Calculated properties

harmonic transition-state theory on optB88-vdW//rev-vdW-DF2 gives the reaction CH4* → CH3* + H* on Rh(100) (remark: the same calculation in rev-vdW-DF2 missed its lab check on barriers) a log10 of the forward rate constant in s⁻¹ (200 °C) of 6.2, a log10 of the forward rate constant in s⁻¹ (300 °C) of 7.1, a log10 of the forward rate constant in s⁻¹ (400 °C) of 7.6, a log10 of the backward rate constant in s⁻¹ (300 °C, per site at unit coverages) of 8.5 and a log10 of the reaction probability per collision from the gas (300 °C) of -3.7.

harmonic transition-state theory on r2SCAN+rVV10//rev-vdW-DF2 gives the ALD surface step Ru(CO)₄* + O* → Ru(CO)₃* + CO₂* on Ru(0001) with 10.1 nm⁻² of preadsorbed O (cell cross-section 1.59 nm^2) (remark: the same calculation in rev-vdW-DF2 missed its lab check on clean surfaces' barriers; a ligand is bound by another atom than usual; the barrier may be too high, as the path starts above the reactants' lowest state; the barrier may be too low, as DFT didn't follow the whole path; DFT didn't follow the whole path; may be too fast, as any rise to the separated fragments isn't counted) a log10 of the forward rate constant in s⁻¹ (200 °C, per site at unit coverages) of -10.5, a log10 of the forward rate constant in s⁻¹ (300 °C, per site at unit coverages) of -6.2 and a log10 of the forward rate constant in s⁻¹ (400 °C, per site at unit coverages) of -3.2.

harmonic transition-state theory on optB88-vdW//rev-vdW-DF2 predicts that the reaction Mo((CH3)3CN)2(N(CH3)2)2* → Mo((CH3)3CN)(N(CH3)2)2* + (CH3)3CN* on Mo(110) precovered with 2.3 (CH3)3CN per nm² (cell cross-section 1.75 nm^2) (remark: the same calculation in rev-vdW-DF2 missed its lab check on clean surfaces' barriers; may be too fast, as any rise to the separated fragments isn't counted) has a log10 of the forward rate constant in s⁻¹ (200 °C) of 1.7, a log10 of the forward rate constant in s⁻¹ (300 °C) of 3.6 and a log10 of the forward rate constant in s⁻¹ (400 °C) of 5.0.

harmonic transition-state theory on optB88-vdW//rev-vdW-DF2 predicts that the reaction Al(C2H5)2(EtCp)* → Al(C2H5)(EtCp)* + C2H5* on Al-terminated RuAl(100) (remark: the same calculation in rev-vdW-DF2 missed its lab check on barriers; an adsorbate's ring lies on the surface, and has nearly left its metal) has a log10 of the forward rate constant in s⁻¹ (200 °C) of 6.1, a log10 of the forward rate constant in s⁻¹ (300 °C) of 7.4 and a log10 of the forward rate constant in s⁻¹ (400 °C) of 8.4.

harmonic transition-state theory on rev-vdW-DF2 predicts that the reaction IrCp(CO)2* → Ir(cyclo[CCHCHCHCH])(CO)2* + H* on Ir(111) precovered with 7.4 O per nm² (cell cross-section 1.61 nm^2) (remark: this method missed its lab check on clean surfaces' barriers; the barrier may be far too high, as the path may not begin at the reactant's lowest pose; may be too fast, as any rise to the separated fragments isn't counted) has a log10 of the forward rate constant in s⁻¹ (200 °C) of -2.1, a log10 of the forward rate constant in s⁻¹ (300 °C) of 0.5, a log10 of the forward rate constant in s⁻¹ (400 °C) of 2.4 and a log10 of the reaction probability per collision from the gas (300 °C, if the layer doesn't block it) of 0.0.

harmonic transition-state theory on optB88-vdW//rev-vdW-DF2 predicts that the reaction Ti(N(CH3)2)3(Cp)* → Ti(CH3NCH2)(N(CH3)2)2(Cp)* + H* on Si-terminated C54-TiSi2(111) precovered with 4.4 I per nm² (cell cross-section 1.82 nm^2) (remark: the same calculation in rev-vdW-DF2 missed its lab check on clean surfaces' barriers; may be too fast, as any rise to the separated fragments isn't counted) has a log10 of the forward rate constant in s⁻¹ (200 °C) of 5.6, a log10 of the forward rate constant in s⁻¹ (300 °C) of 6.6, a log10 of the forward rate constant in s⁻¹ (400 °C) of 7.3 and a log10 of the reaction probability per collision from the gas (300 °C, if the layer doesn't block it) of -4.8.

harmonic transition-state theory on optB88-vdW//rev-vdW-DF2 gives the reaction Ni(iPr-amd)* → Ni(CH3CH(CH3)NC(CH3)NC(CH3)CH3)* + H* on Al-terminated NiAl(100) (iPr-amd: N,N'-diisopropylacetamidinate) (remark: the same calculation in rev-vdW-DF2 missed its lab check on barriers; the barrier may be too low, as DFT didn't follow the whole path) a log10 of the forward rate constant in s⁻¹ (200 °C) of 6.3, a log10 of the forward rate constant in s⁻¹ (300 °C) of 7.5, a log10 of the forward rate constant in s⁻¹ (400 °C) of 8.4 and a log10 of the backward rate constant in s⁻¹ (300 °C, per site at unit coverages) of 3.6.

harmonic transition-state theory on RPBE//rev-vdW-DF2 gives the reaction Al(CH3CH(CH2)CH3)3* → Al(CH3CH(CH2)CH3)2* + CH3CH(CH2)CH3* on Al-terminated θ-CuAl2(001) precovered with 1.6 dmap per nm² (1.83 nm² cell, dmap: 1-dimethylamino-2-propoxide) (remark: the layer rearranges into a higher form than its reference, and a lower one may exist; an adsorbed state may be short-lived; it may split as it lands; the surface itself rearranges; may be too fast, as any rise to the separated fragments isn't counted; the reactant is unbound in this method, so this means little) a log10 of the forward rate constant in s⁻¹ (200 °C) of 3.2, a log10 of the forward rate constant in s⁻¹ (300 °C) of 4.7 and a log10 of the forward rate constant in s⁻¹ (400 °C) of 5.7.